Calculated properties

When P_As substitutional defect at a 90° Shockley partial with As core in cubic gallium arsenide [#216] (Burgers vector 1/6⟨112⟩, line along ⟨110⟩, glide plane (111), core structure: glide set, with the double-period reconstruction, one defect per 16.0 Å of line) is calculated with r2SCAN, the distance from P to its nearest atom (in the bulk, charge 0) is 2.39 Å, the Löwdin charge of P (in the bulk, charge 0) is -0.07 e and the relaxation volume (in the bulk, charge 0) is -5.4 Å³.
We ran PBEsol on a single Sn adatom at a close-packed step on the W(110) surface (remark: the same calculation in r2SCAN+rVV10 missed its lab check on barriers) and found that its hopping barrier on the upper terrace is 0.464 eV, its hopping barrier along the step's foot is 0.389 eV, its barrier for descending the step by a hop, from its upper edge is 0.762 eV and its Ehrlich-Schwoebel barrier by a hop (descent saddle less terrace saddle) is 0.511 eV.
When the reaction O-H* + Si2Cl6 → O-Si(SiCl3)Cl2* + HCl (first ligand exchange; SiCl3 = trichlorosilyl) on amorphous HfO2 with 6.7 OH per nm² (1.19 nm² cell) is calculated with r2SCAN+rVV10 (remark: one patch of a glass that a learned potential made; other bonds change too), the calculated gap of the thin slab with its surface states (after the step, with any gaseous product gone) is 4.28 eV.
When an O atom (bonded to 2 In and 2 Zn; 3.16 Å from the defect) at an O vacancy with one H 3.7 Å away (charge -1; as H on metal; the missing O was bonded to 3 In; the metals nearest to the vacant site are In at 1.9 Å, In at 2.0 Å, In at 2.4 Å, In at 2.7 Å and Zn at 4.0 Å) in a-In-Zn-O (cation ratio In:Zn = 5:1) is calculated with LAK on r2SCAN geometries (remark: such values missed their lab check; a learned potential made the glass; the structure isn't a minimum in HSE06; it may ionize in a larger cell; metals trap two of the electrons, and in HSE06 such forms are almost never as stable as charge +1), the quadrupole coupling C_Q of ¹⁷O is -2.36 MHz.